{"compound": "(100)-oriented Pt4Ni3Ga surface", "space_group": "No. 139", "system": "t_film = 9.6 Å", "method": "HSE12s", "remark": "doubtful: it includes the strain energy of another functional's geometry", "specific surface energy [J/m^2]": 1.7}
{"compound": "NbReS4", "space_group": "No. 2", "system": "sheet, 2 ML", "method": "r²SCAN", "average DOS within approximately ±0.2 eV of the Fermi level [states/eV per atom]": 0.269}
{"compound": "TaSe2", "space_group": "P-6m2", "system": "As substituting for Se (site 3 of 4), 1 in 24", "method": "vdW-DF3-opt2", "average DOS within approximately ±0.4 eV of the Fermi level [states/eV per atom]": 0.680}
{"compound": "Fr2AsOF5", "space_group": "No. 107", "method": "HSE06", "E_form [eV/atom]": -2.4}
{"compound": "BaCa2MgSe4", "space_group": "No. 63", "system": "substitutional I on the Se site (ISe) (next to 4 Ca), substitution level 1/16", "method": "HSE06", "computed largest energy gap near the Fermi level [eV]": 2.765, "computed highest occupied to lowest unoccupied eigenvalue gap [eV]": 0.000}
{"compound": "(10-10)-oriented ScCoGe surface", "space_group": "No. 189", "system": "t_film = 22.0 Å", "method": "PBEsol", "average DOS within approximately ±0.2 eV of the Fermi level [states/eV per atom]": 0.719}
{"compound": "FePt (iron platinum)", "space_group": "No. 12", "system": "(100) slab, t_film = 4.3 Å", "method": "PBEsol", "magnetic moment per atom [μB/atom]": 1.7}
{"compound": "LaAgOSe", "space_group": "P4/nmm", "system": "(100) surface, 10.2 Å film", "method": "LDA", "computed lowest direct band-gap energy E_dir [eV]": 0.722}
{"compound": "RhCo", "system": "(110) film, ~9 Å slab cut parallel to the {100} planes of the cubic parent structure", "method": "PBEsol", "average DOS within approximately ±0.2 eV of the Fermi level [states/eV per atom]": 1.764, "near-E_F spin polarization [%]": -27.42, "maximum local spin moment [μB]": 1.829}
{"compound": "MnPt2Ni9", "system": "(0001) film, about 12 Å thick ({111} on the underlying cubic axes), with Pd for the outermost Ni", "method": "HSE06", "remark": "doubtful", "average DOS within approximately ±0.2 eV of the Fermi level [states/eV per atom]": 0.253}
{"compound": "In5AlN4As2", "space_group": "P3m1", "method": "PBEsol", "average DOS within approximately ±0.4 eV of the Fermi level [states/eV per atom]": 0.187}
{"compound": "RuOsTe4", "space_group": "No. 10", "method": "SG4", "hole effective mass m_h* harmonically averaged over directions [m0]": 0.385}
{"compound": "Y8CoAgAu", "space_group": "Cm", "method": "PBEsol", "volume per atom [Å³/atom]": 25}
{"compound": "MgHg2Se3", "space_group": "No. 8", "method": "LDA", "E_form [eV/atom]": -0.6}
{"compound": "MgSb2F8", "space_group": "No. 12", "system": "sheet, 1 layer thick", "method": "PBEsol+D3(BJ)", "E_vac − E_VBM [eV]": 6.8}
{"compound": "NbW", "space_group": "Amm2", "system": "(110) surface, 7.8 Å film", "method": "HSE06", "computed energy band gap [eV]": 0.0}
{"compound": "VRuGa", "space_group": "No. 107", "system": "substitutional W on the vanadium site (W_V), substitution level 1/9", "method": "HSE12", "average DOS within approximately ±0.4 eV of the Fermi level [states/eV per atom]": 0.295}
{"compound": "Ta2AlC MAX phase", "space_group": "P63/mmc", "system": "Co substituting for Ta, 1 in 16", "method": "PBEsol", "average DOS within approximately ±0.4 eV of the Fermi level [states/eV per atom]": 0.387}
{"compound": "KH3Cu2Se2O10", "space_group": "C2/m", "method": "LDA", "maximum local spin moment [μB]": 0.000}
{"compound": "YLuBiSbO8", "space_group": "C2", "method": "PBEsol", "bulk elastic modulus [GPa]": 148}
{"compound": "Mg2ScCu", "space_group": "No. 99", "system": "neutral vacant Cu site (VCu), vs. pure elements, 32 atoms/cell", "method": "HSE06", "remark": "doubtful: it includes the strain energy of another functional's geometry", "defect formation energy [eV]": 1.1}
{"compound": "(010)-oriented Cd4HgSeTe4 surface", "space_group": "No. 8", "system": "t_film = 4.5 Å", "method": "r²SCAN", "computed energy band gap [eV]": 2.1}
{"compound": "(010)-oriented NaCa3Bi2H surface", "space_group": "No. 71", "system": "t_film = 9.4 Å", "method": "HISS+SOC", "electron affinity (EA) [eV]": 2.1}
{"compound": "(100)-oriented RbMgMnCl6 surface", "space_group": "No. 5", "system": "t_film = 6.5 Å", "method": "PBEsol", "electron affinity (EA) [eV]": 5.9}